ZnSnSe2 (space group P3m1, trigonal) was studied in BEEF-vdW, where its cell volume per atom equals 31.3 Å^3/atom.